First-principles data

[r²SCAN+U shifted to the HSE06 gap] Ba2V2F11 in P32: refractive index n (λ → ∞) = 1.53, ε∞ = 2.36, real refractive index (589 nm) = 1.41, birefringence Δn at long wavelengths = 0.005, 589 nm birefringence = 0.150, photon energy hν at the 1 per micron onset of direct absorption = 1.91 eV
[r²SCAN shifted to the HSE06 gap] Li2Ba2UO6 in R-3m: refractive index n (λ → ∞) = 1.91, ε∞ = 3.65, real refractive index (589 nm) = 1.95, birefringence Δn at long wavelengths = 0.073, 589 nm birefringence = 0.078, reciprocal dispersive power = 37
[r²SCAN shifted to the HSE06 gap] PdSi₃P₂ in P1: refractive index n (λ → ∞) = 4.36, ε∞ = 19.0, real refractive index (589 nm) = 4.83, birefringence Δn at long wavelengths = 0.346, 589 nm birefringence = 0.801, photon energy hν at the 1 per micron onset of direct absorption = 1.08 eV
[r²SCAN shifted to the HSE06 gap] Y₂CrO₆ in C2/c: refractive index n (λ → ∞) = 2.22, ε∞ = 4.94, real refractive index (589 nm) = 2.32, birefringence Δn at long wavelengths = 0.050, 589 nm birefringence = 0.079, reciprocal dispersive power = 15
[r²SCAN shifted to the HSE06 gap] CsPb(CO3)F in P-6m2: refractive index n (λ → ∞) = 1.79, ε∞ = 3.19, real refractive index (589 nm) = 1.82, birefringence Δn at long wavelengths = 0.121, 589 nm birefringence = 0.129, reciprocal dispersive power = 30
[r²SCAN+rVV10 shifted to the HSE06 gap] Rb₂Ag₂PaSe₄ in C2/m: refractive index n (λ → ∞) = 2.31, ε∞ = 5.35, real refractive index (589 nm) = 2.45, birefringence Δn at long wavelengths = 0.149, 589 nm birefringence = 0.206, photon energy hν at the 1 per micron onset of direct absorption = 2.95 eV
[r²SCAN+rVV10 shifted to the HSE06 gap] C₁₄H₉F₅N₂O₂ in P2₁: refractive index n (λ → ∞) = 1.74, ε∞ = 3.02, real refractive index (589 nm) = 1.78, birefringence Δn at long wavelengths = 0.254, 589 nm birefringence = 0.285, reciprocal dispersive power = 24
[r²SCAN shifted to the HSE06 gap] RbH₂AsO₃Se in Cm: refractive index n (λ → ∞) = 1.76, ε∞ = 3.11, real refractive index (589 nm) = 1.80, birefringence Δn at long wavelengths = 0.208, 589 nm birefringence = 0.229, reciprocal dispersive power = 31
[r²SCAN+rVV10 shifted to the HSE06 gap] Li₃PaV₂Te₆ in C2/m: refractive index n (λ → ∞) = 2.93, ε∞ = 8.57, real refractive index (589 nm) = 3.64, birefringence Δn at long wavelengths = 0.285, 589 nm birefringence = 0.684, photon energy hν at the 1 per micron onset of direct absorption = 2.05 eV
[r²SCAN+rVV10 shifted to the HSE06 gap] Sr4Se3S in P4/mmm: refractive index n (λ → ∞) = 2.15, ε∞ = 4.62, real refractive index (589 nm) = 2.25, birefringence Δn at long wavelengths = 0.001, 589 nm birefringence = 0.001, reciprocal dispersive power = 15
[r²SCAN shifted to the HSE06 gap] Ba3Bi2(PO4)4 in C2/c: refractive index n (λ → ∞) = 1.80, ε∞ = 3.22, real refractive index (589 nm) = 1.82, birefringence Δn at long wavelengths = 0.040, 589 nm birefringence = 0.044, reciprocal dispersive power = 45
[r²SCAN+U shifted to the HSE06 gap] AgMnVO₄ in Pnma: refractive index n (λ → ∞) = 2.24, ε∞ = 5.03, real refractive index (589 nm) = 2.36, birefringence Δn at long wavelengths = 0.068, 589 nm birefringence = 0.087, reciprocal dispersive power = 13
[r²SCAN+rVV10 shifted to the HSE06 gap] Tm2CBrCl in P3m1: refractive index n (λ → ∞) = 2.55, ε∞ = 6.51, real refractive index (589 nm) = 2.65, birefringence Δn at long wavelengths = 0.310, 589 nm birefringence = 0.090, photon energy hν at the 1 per micron onset of direct absorption = 1.74 eV
[r²SCAN shifted to the HSE06 gap] KGeH₂ in P1: refractive index n (λ → ∞) = 2.09, ε∞ = 4.37, real refractive index (589 nm) = 2.31, birefringence Δn at long wavelengths = 0.327, 589 nm birefringence = 0.583, photon energy hν at the 1 per micron onset of direct absorption = 2.60 eV
[r²SCAN+rVV10 shifted to the HSE06 gap] Cs3Ge2Br9 in P3m1: refractive index n (λ → ∞) = 2.24, ε∞ = 5.02, real refractive index (589 nm) = 1.47, birefringence Δn at long wavelengths = 0.011, 589 nm birefringence = 0.258, photon energy hν at the 1 per micron onset of direct absorption = 1.50 eV
[r²SCAN shifted to the HSE06 gap] Li₄PmDy₃Se₈ in R3̄m: refractive index n (λ → ∞) = 2.48, ε∞ = 6.18, real refractive index (589 nm) = 2.67, birefringence Δn at long wavelengths = 0.112, 589 nm birefringence = 0.153, photon energy hν at the 1 per micron onset of direct absorption = 3.35 eV